DFT results

Compound  Symmetry  Method  Result  observed
YNiGa2(010) slab  #63  PET-MAD (on structures that it relaxed, not DFT)  NH3 dissociation barrier starting from the gas-phase molecule, with energies and relaxed structures from a machine-learned interatomic potential 0.00 eV; activation energy for NH3* dissociation (ML potential energies and geometries) 0.93 eV  -
Au3Cd  #139  DFT-PBE  theoretical electronic band gap 0.00 eV  -
YGeCl5  #12  r²SCAN+D4  D_calc 2.65 g cm⁻³; E_compound − E_competing phases 58 meV per atom  -
K3Zn2F7  I4/mmm  DFT-r2SCAN  proportion of the equilibrium particle surface occupied by the dominant facet type 54 %; degree of elongation of the equilibrium particle shape 1  -
tetragonal AgInS2  -  DFT-HSE06  theoretical minimum direct band gap 1.47 eV  band gap 1.9 eV (chalcopyrite)
LiSr4B3N6  Im-3m  DFT-r2SCAN  ΔE_f -1.28 eV atom⁻¹  -
B2 YTl  -  DFT-PBE  net spin moment 0.00 μ_B/atom  -
Nd4CdS5F4  #129  DFT-PBEsol  area-weighted mean surface energy from the Wulff construction 0.59 J/m2; proportion of the equilibrium particle surface occupied by the dominant facet type 49 %; Wulff shape flatness 2.03; degree of elongation of the equilibrium particle shape 1; Wadell sphericity of the Wulff polyhedron 0.82; formation energy E_f of 5 nm NPs -2.583 eV atom⁻¹  -